r2SCAN+U+rVV10 gives Ni<sub>2</sub>CrCl<sub>6</sub> in C2/m, monoclinic an E<sub>form</sub> of -1.12 eV atom⁻¹.

r2SCAN meta-GGA gives Cu<sub>7</sub>TiTa<sub>7</sub>TcN<sub>16</sub> in C2/m, monoclinic an E<sub>form</sub> of -0.67 eV atom⁻¹.